formula, space group, case, theory, electronic DOS in a window of about ±0.4 eV centered on the Fermi energy [states/eV per atom]
FeSi, "Pm-3m, cubic", "Zn_Si, 1 in 16", r2SCAN, 0.169